DFT results

Compound; Symmetry; Case; Method; Remark; Result
gaseous ZrCp(NMe2)3; -; name: (cyclopentadienyl)tris(dimethylamido)zirconium; PBE0-D3(BJ)//ωB97X-D3(BJ); not checked against measurements; "vertical ionization potential 6.77 eV; adiabatic ionization potential 6.48 eV"
polar orthorhombic (Pca21) ZrO2 with Sr on 3.12% of the cation sites and compensating vacancies on 1.56% of the O sites; -; (001) film with ε_xx = ε_yy = -2% in the film plane, one Zr31SrO63 SQS supercell, homogeneous reversal via space group Pbcm, O atoms traversing the cation planes; r²SCAN; "the same calculation in r2SCAN+rVV10 missed its lab check; real films switch at far lower fields"; "homogeneous-switching coercive field from the path's steepest slope, forward 15.9 MV/cm; intrinsic E_c from the steepest slope of the path (backward) 17.4 MV/cm"
amorphous Si3N4 with surface densities of 4.3 NH2 and 4.3 NH per nm²; -; "Mo(CO)6 adsorbed on a full inhibitor layer of butyltrihydroxysilane (bound by Si(nBu)(OH)3 + NH2* → SiC4H11O3* + NH3; 3.4 per nm²), less one molecule per cell,, 1.16 nm² surface unit cell, gas-phase pressure of 10 Pa"; transition-state theory on r2SCAN+rVV10; "not checked against measurements; one patch of a glass that a learned potential made; the reference layer relaxed to a lower form; the slab has a lower form; with estimated vibrations"; log10 of the equilibrium fractional coverage of the molecular (non-dissociated) precursor state at 250 °C, ignoring its reactions -5.4
an isolated pair of neutral Ni and Ga atoms; -; lowest electronic state found, spin-unrestricted; scalar-relativistic r2SCAN; -; ⟨S**2⟩ at r = 2 Å 0.78
cubic gallium arsenide (GaAs); F-43m; S_As at the ESF on the (111) plane, q = +1; PBEsol on rescaled r2SCAN geometries (VASP); "not checked against measurements; uncertain by about 0.005 eV from the potential step across the fault"; "dopant segregation energy at the site closest to the fault plane, taken from the side of the polar fault with the lower dopant energy, negative values meaning segregation is favored -0.001 eV; dopant segregation energy at the most favorable site near the fault, taken from the side of the polar fault with the lower dopant energy, negative values meaning segregation is favored -0.021 eV"
perovskite-type SrTiO3; -; monoclinic Cc structure, (111) film constrained to the SrNbO3 lattice; r2SCAN+rVV10; not checked against measurements; "ECN of Ti 5.4; Δr_max(Ti) from the ideal site 0.18 angstrom; Δr_max(O) from the ideal site 0.14 angstrom"
melt-quenched amorphous InGaZnO4 (quench rate 3 K/ps); -; "O atom (bonded to 2 In and 3 Zn; to 2 In and 2 Zn without the defect; 2.48 Å from the defect) at an O vacancy holding one H (charge +1; as H on metal; the missing O was bonded to 1 In, 1 Ga and 2 Zn; nearest metals Zn at 1.7 Å, Zn at 1.8 Å, Ga at 2.1 Å, In at 3.0 Å and Zn at 3.2 Å)"; r²SCAN; "not checked against measurements; a learned potential made the glass; includes a lasting rearrangement of the glass; without the cell's charged background, about 0.2 eV higher per unit of positive charge; with the core hole its sign may differ"; "initial-state ΔBE(O 1s) vs. the O mean in the defect-free film 0.10 eV; initial-state contribution to the O 1s binding energy shift, referenced to the same atom with no defect present 0.22 eV"
a-InGaZnO (In:Ga:Zn = 4:1:1); -; In atom (bonded to 5 O at 2.05 to 2.46 Å), melt-quench model no. 2, without defects; LAK on r2SCAN geometries; "such values missed their lab check, which had only other elements; a learned potential made the glass"; ¹¹⁵In quadrupolar coupling constant C_Q 213 MHz
H-terminated Ge(111) (one H per surface Ge atom); -; "etch step (*Ge)2GeF2 + HF(g) + NH3(g) → (*Ge)GeF3 + *GeH + NH3(g) (HF breaking the Ge-Ge back bond, with NH3 as the proton's relay; once the site has reacted with 1 HF), supercell cross-section 1.25 nm²"; HSE06-D3(BJ)//r2SCAN+rVV10; r2SCAN+rVV10 missed its lab check on barriers; "barrier height ΔE‡ above the adsorbed pre-reaction complex 1.65 eV; transition-state energy relative to the separated reactants 0.61 eV; activation energy of the reverse reaction starting from the adsorbed products 0.83 eV"
baddeleyite-type HfO2; -; Al–H complex (Al_Hf–H_i), defect charge 0, C1 point symmetry; RPBE at r2SCAN's lattice; -; "H–O bond length at the defect 0.981 angstrom; d(H···O) from the defect H to the closest acceptor it faces 1.964 angstrom; mean Al–O distance (defect Al to 3 O neighbours) 1.907 angstrom"
cubic tantalum carbide (TaC); Fm-3m; vacancy-assisted Co migration, substituting for Ta, as a complex with a vacant Ta site; RPBE on r2SCAN geometries; not checked against measurements; binding energy of the solute–vacancy pair (positive values mean binding) -0.05 eV
the gas-phase reaction In(dmap) → In + dmap; -; dmap: 1-dimethylamino-2-propoxo; a collision-limit estimate on ωB97M-V//PBE0-D3(BJ); "not checked against measurements; spin-orbit coupling is treated only roughly"; "log10 of the upper limit to the high-pressure-limit rate constant (s⁻¹) at 200 °C -23.9; log10 of the upper limit to the high-pressure-limit rate constant (s⁻¹) at 300 °C -16.8; log10 of the upper limit to the high-pressure-limit rate constant (s⁻¹) at 400 °C -11.8"